When GaYInScN4 (space group #10) (-1.6% strain applied along the [100] axis) is calculated with PBEsol, the volume is 11.9 Å³ per atom.